Computed values

r2SCAN meta-GGA predicts that an Ag_{Si} center in CoSi2 (cobalt disilicide) [Fm-3m, no. 225] (remark: not checked against measurements) has a heat of solution of silver (references: bulk Ag and bulk Si) of 2.79 eV.
r2SCAN meta-GGA gives a H_{i} center in ZrB2 (zirconium diboride) [P6/mmm, no. 191] (H absorbed from H2 gas into its preferred site, coordinated to 1 B) (remark: not checked against measurements) an E_sol (no ZPE) of 1.44 eV and an E_sol (with ZPE) of 1.57 eV.
r2SCAN meta-GGA predicts that an extra Zn atom in amorphous sp²-bonded BN (defect charge +1, EF at mid-gap, mean over cells (lowest-energy site in each)) (remark: not checked against measurements; the glass is a bond-switching model; the glass settled further in some cells) has an E_sol vs. bulk Zn of 0.96 eV and a solution energy relative to an isolated Zn atom of -0.51 eV.
r²SCAN+rVV10 on r²SCAN geometries predicts that an additional lanthanum atom in the amorphous Al2O3 matrix (defect charge +1, EF at mid-gap, mean over cells (lowest-energy site in each)) (remark: not checked against measurements; a learned potential made the glass; charge or spin leaves the guest in some cells) has an E_sol vs. bulk La of -1.42 eV and a solution energy relative to an isolated La atom of -5.64 eV.
r²SCAN+rVV10 predicts that one CH4 molecule in phosphorus-doped oxide (PSG) with 1 P per 8 Si (Si32P4O74 cell) (energetically preferred site in one glass model, centered 2.77 Å from the nearest atom of the unperturbed network, closest approach H–O at 2.48 Å) (remark: not checked against measurements; the glass is a bond-switching model) has an E(host + dissolved gas) − E(host) − E(free gas) of -0.12 eV and a ZPE correction to the solution energy of 0.08 eV.
RPBE on r²SCAN geometries gives a W_{Hf} center in Hf (hafnium) [P6_3/mmc, no. 194] (remark: not checked against measurements) an impurity formation energy of W with μ_W = E_bulk(W) of 1.34 eV.
r²SCAN+rVV10 predicts that one CO2 molecule in amorphous Si46N32C26H28 (SiCN:H, [H] = 21 at.%) (energetically preferred site in one glass model, centered 2.15 Å from the nearest atom of the unperturbed network, closest approach O–H at 2.18 Å) (remark: not checked against measurements; the glass is a bond-switching model; for the intact gas, which may also react with the glass) has an E(host + dissolved gas) − E(host) − E(free gas) of -0.33 eV and a ZPE correction to the solution energy of 0.03 eV.
r2SCAN meta-GGA predicts that a Cu_{P} center in MoP (molybdenum phosphide) [P-6m2, no. 187] (remark: not checked against measurements) has a heat of solution of copper (references: bulk Cu and bulk P) of 2.71 eV.
PBE0-D3(BJ) on r²SCAN+rVV10 geometries gives one CH4 molecule in densified non-crystalline SiO2 (energetically preferred site in one glass model, centered 2.97 Å from the nearest atom of the unperturbed network, closest approach H–O at 2.52 Å) (remark: not checked against measurements; the glass is a bond-switching model) an E(host + dissolved gas) − E(host) − E(free gas) of -0.19 eV.
HSE06 on r²SCAN geometries predicts that an additional ruthenium atom in the amorphous LaAlO3 matrix (defect charge +3, EF at mid-gap, mean over cells (lowest-energy site in each)) (remark: not checked against measurements; a learned potential made the glass) has a solution energy relative to an isolated Ru atom of -2.78 eV.
RPBE on r²SCAN geometries gives Au on Cu's site in CuAl2 [I4/mcm] (rich limits set by the pure elements or spontaneous vacancies, ignoring other compounds) (remark: not checked against measurements) an Au impurity formation energy in the Cu-rich limit, referenced to bulk Au of -0.11 eV and an Au impurity formation energy in the Al-rich limit, referenced to bulk Au of -0.56 eV.
RPBE on r²SCAN geometries predicts that a Si_{N} center in Ti2N (dititanium nitride) [P4_2/mnm, no. 136] (remark: not checked against measurements) has a dissolution energy of Si with bulk Si and N2 as reference states of 4.65 eV.
r2SCAN meta-GGA predicts that In on Ti's site in TiSi2 [Fddd] (rich limits set by the pure elements or spontaneous vacancies, ignoring other compounds) (remark: not checked against measurements) has an In impurity formation energy in the Ti-rich limit, referenced to bulk In of 4.40 eV and an In impurity formation energy in the Si-rich limit, referenced to bulk In of 2.82 eV.
PBEsol on r²SCAN geometries predicts that a Ni_{i} center in Ta (tantalum metal) [Im-3m, no. 229] (remark: not checked against measurements) has an impurity formation energy of Ni with μ_Ni = E_bulk(Ni) of 2.69 eV.
r²SCAN+rVV10 gives one NO molecule in a-SiOC (9 at.% C, H-free, Si42C10O64 supercell) (energetically preferred site in one glass model, centered 3.09 Å from the nearest atom of the unperturbed network, closest approach N–O at 2.87 Å) (remark: not checked against measurements; the glass is a bond-switching model; the search can miss sites where the gas takes an electron or reacts) an E(host + dissolved gas) − E(host) − E(free gas) of -0.35 eV and a ZPE correction to the solution energy of 0.02 eV.
PBEsol on r²SCAN geometries gives an Al_{Rh} center in Rh (rhodium metal) [Fm-3m, no. 225] (remark: not checked against measurements) an impurity formation energy of Al with μ_Al = E_bulk(Al) of -1.81 eV.